Task: estimate the r2SCAN, from the optical spectrum result for tetragonal Sc$_{11}$ZrO$_{16}$ (No. 139).
Answer: free-carrier plasma energy 3.25 eV